DFT results

formula, system, theory, remark, result
"fluorinated monoclinic HfO2(001), with 7.6 bridging F per nm², then modified (added HF: 0.9 per nm²)", "recoil ejection of HfF3 from the surface, whole HfF₃ group kicked away from the surface along its normal, ligands shared with neighbours included, 4 Hf-O and 2 F-Hf surface bonds, Hf 1.74 Å below the topmost atom, 1.06 nm² slab cell at 0 K", r2SCAN molecular dynamics, not checked against measurements, est. post-escape outward K.E. of HfF₃(OH) (recoil energy 19.81 eV) 8.98 eV
amorphous indium-gallium oxide (2:1 In:Ga), "In atom (bonded to 4 O and 1 H; to 6 O without the defect; 1.93 Å from the defect) at interstitial H (charge -1; as H on metal; nearest metals In at 1.8 Å, In at 1.9 Å, In at 2.9 Å, In at 3.0 Å and Ga at 3.7 Å)", r²SCAN, "such values missed their lab check, which had only other elements; a learned potential made the glass; usually not the lowest form at this charge", ¹¹⁵In quadrupolar coupling constant C_Q -191 MHz; EFG asymmetry parameter η 0.41